First-principles data

Formula; Space group; System; Theory; Remark; Electron affinity χ [eV]
CdO (cadmium(II) oxide); #176; (10-10) face, 12.3 Å thick film; HSE06; -; 4.63
Ca3STe2; #194; (10-10) face, 7.3 Å thick film; PBEsol; doubtful: the cells may differ in a second way, such as a distortion that only some of them made, so their differences needn't come from the stated change; 3.47
MgSn2Sb2; #36; (110) face, 9.1 Å thick film; r²SCAN; -; 4.02
LiSeAsS; #8; (010) face, 7.9 Å thick film; PBEsol; -; 4.56